## B2O6TiZn in P21/c, zinc vacancy defect (Vac_Zn)
r2SCAN with HSE06 band edges results
ZPL energy for electron capture by the -1 charge state: 3.24 eV
reorganisation energy λ for electron capture by a centre of charge -1: 1.29 eV
avg. phonon energy (e⁻ capture at q = -1): 82 meV
lower limit of the Huang-Rhys parameter for electron capture at q = -1: 15.7
configuration-coordinate crossing-point barrier for electron capture by the -1 charge state: 0.74 eV
free-to-bound emission peak (radiative electron capture, initial q = -1): 1.95 eV

## β-V2O5 in P21/m, N on O's site, site 2e at 0.44 0.25 0.32
r2SCAN+rVV10 with HSE06 band edges results
remark: further charges may be stable
zero-phonon line (ZPL) for hole capture at q = -1: 1.47 eV
relaxation energy E_rel (hole capture, initial charge -1): 0.65 eV
⟨ħω⟩ (h⁺ capture, initial q = -1): 68 meV
Huang–Rhys factor S (lower bound, hole capture, q = -1): 9.6
ΔE_b (classical, nonradiative hole capture, q = -1): 0.26 eV
peak emission energy E_em for hole capture at charge -1 (if radiative): 0.82 eV